With PBEsol, we obtain for tetragonal Ge₂TiZrO₆ (P4/mmm, no. 123) a cell volume per atom of 12.4 Å^3/atom.